| Crystal | Symmetry | System | Functional | Frequency below which heat is carried (50%) [cm-1] | Frequency below which heat is carried (90%) [cm-1] |
|---|---|---|---|---|---|
| Fe1 O6 Pt1 Sb1 | P3̄1c, #163 | at T = 600 K | r2SCAN+U | 84 | 245 |